Calculated properties

Crystal	Functional	Remark	Work of separation W_sep [J m⁻²]
In (001) [I4/mmm]/Cd2GeAs4 (001) [Pnma] interface	r2SCAN+rVV10	this method failed a lab check: work of separation	0.670